Simulation summary

ordered MgZnSi0.5Ge0.5O4 (Cm) by DFT (r2SCAN) → average bond length from Ge to its 4 closest atoms 1.772 Å, average bond length from Si to its 4 closest atoms 1.649 Å
beta-Ge3N4 (P63/m) by DFT (PBEsol) (remark: doubtful) → volumetric mass density 5.246 g cm⁻³ [measured: Ge3N4 (phase not stated): density 5.24 g/cm³ (298 K)]
WZ AlAs (11-20), film thickness 16.0 Å by WC → electron affinity 3.76 eV [measured: AlAs (F-43m): electron affinity 3.5 eV (approximate value)]
ScAl2Ru3 (P-3m1) by DFT (PBEsol) (remark: doubtful: it includes the strain energy of another functional's geometry) → energy of mixing ΔE_mix (reference states: ScRu and AlRu, both in space group Pm-3m) 1.021 meV per atom